First-principles data

K2NaTa3O9 (P-3m1, #164), biaxially strained by -0.8% in the (0001) plane | PBEsol | theoretical minimum direct band gap: 2.411 eV
Ca2VO4 (Pbam, #55), opposite spins on successive (010) layers | sX-LDA | theoretical minimum direct band gap: 4.010 eV | largest local magnetic moment (spin contribution): 1.132 μB
MgLa2SnO6 (R-3, #148) | r2SCAN | theoretical minimum direct band gap: 5.107 eV
GaAl5As6 (Pmm2, #25), +2.4% biaxial (001) strain at constant perpendicular cell length | HSE06@PBE | theoretical minimum direct band gap: 1.958 eV